{"compound": "Cd2TeS", "space_group": "#156", "method": "the study of doping limits (r2SCAN+rVV10, against HSE06's band edges)", "n-type doping limit below the CBM [eV]": -0.83, "lowest Fermi level attainable by p-type doping, referenced to the VBM [eV]": -0.59}
{"compound": "TaNCl2", "space_group": "#176", "method": "the study of doping limits (r2SCAN+rVV10, against HSE06's band edges)", "n-type doping limit below the CBM [eV]": -0.03}
{"compound": "Pb2MgSe3", "space_group": "#62", "method": "the study of doping limits (r2SCAN+rVV10, against HSE06's band edges)", "n-type doping limit below the CBM [eV]": 0.69, "lowest Fermi level attainable by p-type doping, referenced to the VBM [eV]": 0.25}
{"compound": "monoclinic GaTe", "space_group": "#12", "method": "the study of doping limits (r2SCAN+rVV10, against HSE06's band edges)", "n-type doping limit below the CBM [eV]": 0.08, "lowest Fermi level attainable by p-type doping, referenced to the VBM [eV]": -0.69}
{"compound": "Li3TaSe4", "space_group": "#15", "method": "the study of doping limits (r2SCAN+rVV10, against HSE06's band edges)", "n-type doping limit below the CBM [eV]": 0.46}
{"compound": "Ba3Sr6Mg6Cu6As4P8", "space_group": "C2/m", "method": "the study of doping limits (r2SCAN, against HSE06's band edges)", "n-type doping limit below the CBM [eV]": 0.16, "lowest Fermi level attainable by p-type doping, referenced to the VBM [eV]": -0.86}
{"compound": "chalcopyrite InGaAs2", "method": "the study of doping limits (r2SCAN+rVV10, against HSE06's band edges)", "n-type doping limit below the CBM [eV]": -0.75, "lowest Fermi level attainable by p-type doping, referenced to the VBM [eV]": -0.71}
{"compound": "KNa2SbSe3", "space_group": "#198", "method": "the study of doping limits (r2SCAN+rVV10, against HSE06's band edges)", "n-type doping limit below the CBM [eV]": 0.73}
{"compound": "AgZn6AlTe2S6", "space_group": "#31", "method": "the study of doping limits (r2SCAN, against HSE06's band edges)", "n-type doping limit below the CBM [eV]": 1.04, "lowest Fermi level attainable by p-type doping, referenced to the VBM [eV]": 0.82, "lower of the two doping limits, each measured into the gap from its band edge [eV]": 0.82}
{"compound": "Ba3AgSbO6", "space_group": "#167", "method": "the study of doping limits (r2SCAN, against HSE06's band edges)", "n-type doping limit below the CBM [eV]": 1.82}
{"compound": "hexagonal Ga2S3", "space_group": "#169", "method": "the study of doping limits (r2SCAN, against HSE06's band edges)", "n-type doping limit below the CBM [eV]": 0.20, "lowest Fermi level attainable by p-type doping, referenced to the VBM [eV]": 0.28}
{"compound": "Mg2AlGe2P5", "space_group": "#4", "method": "the study of doping limits (r2SCAN, against HSE06's band edges)", "n-type doping limit below the CBM [eV]": 0.69, "lowest Fermi level attainable by p-type doping, referenced to the VBM [eV]": 0.79, "lower of the two doping limits, each measured into the gap from its band edge [eV]": 0.69}
{"compound": "Cu2MgIn2S5", "space_group": "#8", "method": "the study of doping limits (r2SCAN, against HSE06's band edges)", "n-type doping limit below the CBM [eV]": 0.16, "lowest Fermi level attainable by p-type doping, referenced to the VBM [eV]": 0.15}
{"compound": "DyY3S6", "space_group": "#11", "method": "the study of doping limits (r2SCAN+rVV10, against HSE06's band edges)", "n-type doping limit below the CBM [eV]": -1.53, "lowest Fermi level attainable by p-type doping, referenced to the VBM [eV]": 0.07}
{"compound": "Ga7Se10", "space_group": "#155", "method": "the study of doping limits (r2SCAN+rVV10, against HSE06's band edges)", "n-type doping limit below the CBM [eV]": 0.53}
{"compound": "Sc4Se5S", "space_group": "#12", "method": "the study of doping limits (r2SCAN, against HSE06's band edges)", "n-type doping limit below the CBM [eV]": -0.88, "lowest Fermi level attainable by p-type doping, referenced to the VBM [eV]": 0.24, "lower of the two doping limits, each measured into the gap from its band edge [eV]": -0.88}